First-principles data

Task: estimate the PET-OMat-S (machine-learned potential) result for Pb₂SSe (space group P3m1).
Answer: C11 48.36 GPa, C12 50.51 GPa, C13 9.09 GPa, C33 48.95 GPa and C44 10.70 GPa

Q: What does PET-OMat-S (machine-learned potential) give for WNi (space group Pm3̄m) (remark: doubtful: the cell is unstable against strain in DFT)?
A: The C11 is 128.9 GPa, the C12 is 304.7 GPa and the C44 is 66.48 GPa.